DFT results

When an In atom (bonded to 4 O; to 5 O without the defect; 2.54 Å from the defect) at an O vacancy holding one H (charge +1; as H on metal; the missing O was bonded to 4 In; nearest metals In at 2.2 Å, In at 2.3 Å, In at 2.5 Å, In at 2.5 Å and Ga at 3.5 Å) in amorphous InGaZnO4 of low density (5.53 g/cm³) is calculated with HSE06 on r2SCAN geometries (remark: such values missed their lab check, which had only other elements; a learned potential made the glass), the nuclear quadrupole interaction constant C_Q(¹¹⁵In) is 304 MHz.